Simulation summary

Within r2SCAN, trigonal SeSn<sub>2</sub>Te<sub>5</sub>Zn<sub>4</sub> in P3m1, trigonal (remark: doubtful: it includes the strain energy of another functional's geometry) is found to have a ΔE<sub>f</sub> of -0.26 eV atom⁻¹.

Within HSE06, Ti6AlGa2N3 in C2/c (remark: doubtful: it includes the strain energy of another functional's geometry) is found to have a ΔE<sub>f</sub> of -1.23 eV atom⁻¹.

tetragonal BiErZr in P4/nmm, tetragonal was studied in r2SCAN, where its ΔE<sub>f</sub> equals -0.62 eV atom⁻¹.

Within PBEsol, triclinic GaNbO<sub>4</sub> in P1, triclinic (P1 chemical order, 65% hetero-pairs) (remark: doubtful: it relaxed to a cell whose proportions differ from the given one's by over 8%) is found to have a ΔE<sub>f</sub> of -2.39 eV atom⁻¹.

trigonal BaBi<sub>2</sub>Se<sub>6</sub> in P-31m, trigonal was studied in HSE06 (remark: doubtful: it includes the strain energy of another functional's geometry), where its ΔE<sub>f</sub> equals -0.46 eV atom⁻¹.

orthorhombic AsAu<sub>3</sub>S<sub>4</sub> in Pmn2<sub>1</sub>, orthorhombic was studied in PET-MAD-S 1.6 (machine-learned potential), where its ΔE<sub>f</sub> equals -0.03 eV atom⁻¹.

Within RPA@r2SCAN, hexagonal CGaRe<sub>2</sub> in P6<sub>3</sub>/mmc, hexagonal is found to have a ΔE<sub>f</sub> of 0.30 eV atom⁻¹.

tetragonal Co<sub>4</sub>Sc<sub>5</sub>Si in P4/mmm, tetragonal was studied in vdW-DF-cx (remark: doubtful: it includes the strain energy of another functional's geometry), where its ΔE<sub>f</sub> equals -0.44 eV atom⁻¹.